{"formula": "SiMe3(NMe2) adsorbed on chlorinated monoclinic HfO2(-111), with 2.3 terminal Cl and 6.9 bridging Cl per nm²", "case": "coverage 0.76 per nm², intact", "xc": "ωB97M-V//r2SCAN+rVV10", "remark": "not checked against measurements", "adsorption energy E_ads (negative = exothermic) [eV]": -0.60}
{"formula": "amorphous InGaZnO4 of low density (4.75 g/cm³)", "case": "O atom (bonded to 1 In, 1 Ga and 1 Zn at 1.79 to 2.21 Å), defect-free, quenched sample 6", "xc": "r2SCAN with semicore states", "remark": "such values missed their lab check; a learned potential made the glass", "nuclear quadrupole coupling constant C_Q of ¹⁷O [MHz]": 4.67}
{"formula": "the gas-phase reaction AuCl(C2H4) → AuCl + C2H4", "xc": "ωB97M-V//PBE0-D3(BJ)", "remark": "this method missed its lab check", "BDE at 298 K [kJ/mol]": 187.1, "ΔG_r at 298 K and 1 bar [kJ/mol]": 143, "ΔG_r at 500 K and 1 bar [kJ/mol]": 112, "ΔG_r at 700 K and 1 bar [kJ/mol]": 83}
{"formula": "amorphous SiO2 with 4.1×10¹⁴ OH/cm²", "case": "reaction O-H* + Ru(EtCp)2 → O-Ru(EtCp)* + EtCpH (Ru(EtCp)2 = bis(ethylcyclopentadienyl)ruthenium) at a full inhibitor layer of (3-aminopropyl)triethoxysilane (bound by APTES + H* → SiC7H18NO2* + C2H6O; 1.4 per nm²), 1.45 nm² cell", "xc": "r2SCAN+rVV10", "remark": "an unconfirmed saddle; one patch of a glass that a learned potential made; the slab has a lower form", "Bader partial charge on the reacting O atom in the transition-state structure [e]": -1.54, "Bader partial charge on the reacting H atom in the transition-state structure [e]": 0.26, "Bader partial charge on the reacting Ru atom in the transition-state structure [e]": 0.79, "Bader partial charge on the reacting C atom in the transition-state structure [e]": -0.14}